Simulation summary

Crystal; Symmetry; Functional; Remark; Magnetic moment [μ_B/atom]
CoRuWTe6; P21; r²SCAN+rVV10; the magnetic order is undecided; 0.0
Sr2FeTaO6; P21/c; r²SCAN+U; -; 0.0
RuNbO5; P-1; r²SCAN+rVV10; -; 0.0
Ca2Fe3IrGe4; P1; r²SCAN; -; 0.0
SrLaFeTiSiN3; P4/nmm; PBEsol; the magnetic order is undecided; 0.1
Sc2WN4; P21/m; r²SCAN; -; 0.0
RaRhCuH6; Cmcm; r²SCAN; -; 0.0
BaMn3S4; Pbcm; r²SCAN; -; 0.0
NbWS4; Pm; r²SCAN+rVV10; -; 0.0
AgAuO2H2; P1; r²SCAN+rVV10; -; 0.0
CaPbCu2F8; P4/mcc; r²SCAN+U; the magnetic order is undecided; 0.0
Cu2TiO4; C2/c; r²SCAN+U+rVV10; -; 0.0
LaF3; P63/mmc; r²SCAN; -; 0.0
In2GeS5; C2/m; r²SCAN+rVV10; -; 0.0
RuAu3P3; P1; r²SCAN+rVV10; -; 0.0
SnTa2O6; C2/c; r²SCAN; -; 0.0
CuGePSe; R3m; r²SCAN; -; 0.0
RuPoBr6; Cm; r²SCAN+rVV10; the magnetic order is undecided; 0.1
SiP2N4S; P21/c; r²SCAN+rVV10; -; 0.0
InPaO4; C2/c; r²SCAN; -; 0.0
ZnScO2; P-6m2; r²SCAN; -; 0.0
Co2RhSi; Pnma; r²SCAN; -; 0.0
ScHfSi; I4/mmm; r²SCAN; -; 0.0
In3F5; Pm; r²SCAN+rVV10; -; 0.0